Q: What does PBE give for rhombohedral ordered ZnS0.5Te0.5 (space group R3m, #160)?
A: The K0 is 53 GPa.